DFT results

Task: estimate the r²SCAN result for the (11-20) surface of IrCu3 (space group R-3m) (5.2 Å film) (remark: doubtful).
Answer: mean density of states in a window of roughly ±0.2 eV centred on EF 0.765 states/eV per atom

Task: estimate the rev-vdW-DF2 result for tetragonal Rh-Pd-Al compound Rh4PdAl5 (space group No. 123).
Answer: mean density of states in a window of roughly ±0.2 eV centred on EF 0.260 states/eV per atom

Task: estimate the GGA-PBEsol result for the (001) facet of tetragonal Ir-Al compound Ir4Al (space group No. 87) (9.6 Å thick film).
Answer: mean density of states in a window of roughly ±0.2 eV centred on EF 0.931 states/eV per atom

Task: estimate the vdW-DF3-opt2 result for tetragonal vanadium platinum silicide (V2PtSi2) (space group No. 127).
Answer: mean density of states in a window of roughly ±0.2 eV centred on EF 0.829 states/eV per atom

Q: What does r²SCAN give for the (110) surface of YScIrNi (space group F-43m) (4.6 Å film)?
A: The mean density of states in a window of roughly ±0.2 eV centred on EF is 0.713 states/eV per atom.

Task: estimate the vdW-DF2 result for the (100) facet of tetragonal Ba-Sr-Ca compound Ba4Sr4Ca5 (space group No. 87) (14.8 Å thick film).
Answer: mean density of states in a window of roughly ±0.2 eV centred on EF 1.488 states/eV per atom

Task: estimate the HSE result for the (010) facet of monoclinic Sc3TeSe (space group No. 11) (7.8 Å thick film).
Answer: mean density of states in a window of roughly ±0.2 eV centred on EF 0.483 states/eV per atom

Q: What does GGA-PBEsol give for V4ZnGeC2 (space group P-6m2)?
A: The mean density of states in a window of roughly ±0.2 eV centred on EF is 0.570 states/eV per atom, the shear modulus (VRH average) is 116.9 GPa, the Young's modulus (Voigt–Reuss–Hill average) is 289.8 GPa, the elastic stiffness c11 is 340.7 GPa, the elastic stiffness c12 is 99.87 GPa and the elastic stiffness c13 is 122.5 GPa.

Task: estimate the GGA-PBEsol result for the (001) facet of orthorhombic Ba-Sr compound Ba3Sr (space group No. 63) (10.3 Å thick film).
Answer: mean density of states in a window of roughly ±0.2 eV centred on EF 1.238 states/eV per atom

Task: estimate the r²SCAN+SOC result for the (110) facet of cubic Mg-Pd-Cu compound MgPd2Cu (space group No. 225) (10.7 Å thick film) (remark: doubtful).
Answer: mean density of states in a window of roughly ±0.2 eV centred on EF 0.253 states/eV per atom

Q: What does GGA-PBEsol give for the (010) facet of orthorhombic Ta-Al compound Ta3Al (space group No. 63) (14.2 Å thick film)?
A: The mean density of states in a window of roughly ±0.2 eV centred on EF is 0.797 states/eV per atom.

Task: estimate the GGA-PBEsol result for the (110) facet of tetragonal Hf-Ru-Ni compound Hf3Ru2Ni (space group No. 123) (9.0 Å thick film).
Answer: mean density of states in a window of roughly ±0.2 eV centred on EF 0.811 states/eV per atom

Q: What does GGA-PBEsol give for the (001) facet of tetragonal yttrium gallium nitride (Y4Ga2N) (space group No. 139) (7.4 Å thick film)?
A: The mean density of states in a window of roughly ±0.2 eV centred on EF is 0.632 states/eV per atom.

Q: What does GGA-PBEsol give for a (100) film of LaPtAuAl2 (about 9 Å thick (on the ordered crystal's own axes))?
A: The mean density of states in a window of roughly ±0.2 eV centred on EF is 0.627 states/eV per atom.

Q: What does AM05 give for a (100) film of Sr4Sb2N (about 10 Å thick (on the ordered crystal's own axes), with P for the outermost Sb)?
A: The mean density of states in a window of roughly ±0.2 eV centred on EF is 1.026 states/eV per atom.

Q: What does r²SCAN+rVV10 give for the (11-20) facet of trigonal Hf-Pd-Ni-Al compound Hf2PdNi3Al2 (space group No. 156) (4.1 Å thick film)?
A: The mean density of states in a window of roughly ±0.2 eV centred on EF is 0.718 states/eV per atom.

Q: What does r²SCAN give for the (11-20) facet of rhombohedral zirconium aluminum oxide (Zr6AlO) (space group No. 148) (12.5 Å thick film)?
A: The mean density of states in a window of roughly ±0.2 eV centred on EF is 0.978 states/eV per atom.

Q: What does HSE give for the (100) surface of ScAuAg (space group P4/nmm) (7.0 Å film)?
A: The mean density of states in a window of roughly ±0.2 eV centred on EF is 0.414 states/eV per atom.

Task: estimate the r²SCAN result for a (110) film of Ti3Co2Cu (about 8 Å thick, with Ir for the outermost Co).
Answer: mean density of states in a window of roughly ±0.2 eV centred on EF 0.783 states/eV per atom, spin polarisation of the electronic states near the Fermi level 20.49 % and highest spin magnetic moment among all atomic sites 1.479 μ_B

Q: What does r²SCAN+rVV10 give for the (110) facet of tetragonal Y-Ru-Ni compound Y4RuNi3 (space group No. 123) (11.8 Å thick film)?
A: The mean density of states in a window of roughly ±0.2 eV centred on EF is 0.710 states/eV per atom.

Task: estimate the HISS result for the (001) facet of tetragonal scandium zirconium germanide (ScZrGe) (space group No. 129) (15.0 Å thick film).
Answer: mean density of states in a window of roughly ±0.2 eV centred on EF 0.308 states/eV per atom

Q: What does GGA-PBEsol give for the (110) facet of tetragonal Cr-Ni compound CrNi5 (space group No. 123) (5.2 Å thick film) (remark: doubtful)?
A: The mean density of states in a window of roughly ±0.2 eV centred on EF is 1.688 states/eV per atom, the spin polarisation of the electronic states near the Fermi level is -37.50 % and the highest spin magnetic moment among all atomic sites is 2.295 μ_B.

Task: estimate the r²SCAN result for the (110) surface of SrAg2Al2 (space group P4/nmm) (4.4 Å film) (remark: doubtful).
Answer: mean density of states in a window of roughly ±0.2 eV centred on EF 0.437 states/eV per atom

Task: estimate the HSE result for the (10-11) facet of hexagonal aluminum diboride (space group No. 191) (10.2 Å thick film).
Answer: mean density of states in a window of roughly ±0.2 eV centred on EF 0.073 states/eV per atom